Computed values

At the r2SCAN+rVV10 level, orthorhombic RbSnGeTe3 (space group No. 63) shows a theoretical VBM–CBM gap of 0.00 eV.

At the hybrid DFT (HSE06) level, rhombohedral K2CuU3S8 (space group No. 160) shows a theoretical VBM–CBM gap of 0.26 eV.

At the hybrid DFT (HSE06) level, triclinic C8H10O4 (space group No. 2) shows a theoretical VBM–CBM gap of 5.37 eV.

According to hybrid DFT (HSE06), orthorhombic Al5As3S3 (space group No. 25) has a theoretical VBM–CBM gap of 2.30 eV.

At the hybrid DFT (HSE06) level, trigonal MnPdCl6 (space group No. 162) shows a theoretical VBM–CBM gap of 1.83 eV.

According to GW (G0W0@r2SCAN), kilchoanite (Ca3Si2O7) has a theoretical VBM–CBM gap of 7.75 eV.

At the DFT (r2SCAN) level, monoclinic Sr2Cu2Al3 (space group No. 12) shows a theoretical VBM–CBM gap of 0.00 eV.

At the hybrid DFT (HSE06) level, BaMgSi (space group P4/nmm) shows a theoretical VBM–CBM gap of 0.00 eV.